Compound, Symmetry, Theory, Enthalpy of mixing ΔH_mix from the Aea2 end members CaO3 and MgO3 [meV atom⁻¹]
CaMgO6, C2, HSE06 hybrid DFT, -11.11